Calculated properties

Formula, Symmetry, Case, Method, Remark, Result
rhenium (Re), P6_3/mmc, "(0001) lamella of four cubic-stacked layers, both interfaces combined", RPBE on r2SCAN geometries, not checked against measurements, fault energy per unit area 468 mJ/m²
zinc telluride (ZnTe), F-43m, "(110) APB, laterally shifted from the ideal geometry, p = 10×10²⁰ cm⁻³", LDA on r2SCAN geometries, not checked against measurements, fault energy per unit area 939 mJ/m²
GaP, P63mc, "inversion domain boundary of Holt's type on (10-10), after sliding sideways from the ideal structure", HSE06 on r2SCAN geometries, not checked against measurements, fault energy per unit area 555 mJ/m²
cadmium sulphide (CdS), P6_3mc, "deformation-type intrinsic stacking fault (I2) on (0001), normal strain of −3% across the plane (negative = compressive), σ⊥ held at the resulting value and its work included", PBEsol on r2SCAN geometries, not checked against measurements, fault energy per unit area 10.0 mJ/m²
hafnium (Hf), P6_3/mmc, "(0001) lamella of four cubic-stacked layers, both interfaces combined", PBEsol on r2SCAN geometries, not checked against measurements, fault energy per unit area 593 mJ/m²
indium(III) nitride (InN), P6_3mc, "growth-type intrinsic stacking fault (I1) on (0001), 2% in-plane biaxial compression", PBEsol on r2SCAN geometries, not checked against measurements, fault energy per unit area 26.4 mJ/m²
beryllium telluride (BeTe), F-43m, "(111) nanotwin three interplanar spacings thick, both interfaces combined", LDA on r2SCAN geometries, not checked against measurements, fault energy per unit area 10.2 mJ/m²
the intrinsic stacking fault on (111) in a random diamond-cubic Si0.75Ge0.25 alloy, -, without segregation, r2SCAN meta-GGA, this method missed its lab check, stacking fault energy 57.6 mJ/m²